Within DFT (r2SCAN), Ca₂CeLiS₃Se in Amm2, orthorhombic is found to have a bulk modulus of 50 GPa. CaO₄Re in I4₁/a, tetragonal was studied in DFT (r2SCAN), where its bulk modulus equals 83 GPa.